RhS3Sb in P21/m, two-dimensional (2D) nanosheet, layer count 1 by PET-MAD-S 1.6+D3(BJ) (machine-learned potential) -> formation energy per atom -0.46 eV/atom
Fe14IrV in Cmmm, neutral vacant Fe site (site 3 of 6), cell size N_atoms = 32 by r²SCAN (remark: doubtful) -> DOS within ~0.4 eV of E_F 0.638 states/eV per atom, spin polarisation in the vicinity of the Fermi level -45.87 %, total spin magnetic moment of the cell 67.98 μ_B, largest atomic spin magnetic moment 2.890 μ_B